First-principles data

Task: estimate the PET-OMat-S (machine-learned potential) result for CaPt2Sn (space group P4/mmm).
Answer: ΔE_f -0.66 eV per atom